DFT results

Crystal; System; Functional; Lowest Wiberg bond order from Ba to the ligand's carboxyl O; Highest Wiberg bond order from Ba to the ligand's carboxyl O; Wiberg bond order from Ba to the ligand's alcohol OH; Wiberg bond order from Ba to water
[Ba(C₆H₅O₇)(H₂O)₅]⁻ anion in water; "distorted dodecahedral, singlet, ligand bound by 1 alcohol OH and 2 carboxyl O, protonated at coordinated alcohol O; ligand, in any protonation state: citrate"; ωB97M-V/SMD//B3LYP-D4 with no outer waters; 0.04; 0.05; 0.04; 0.04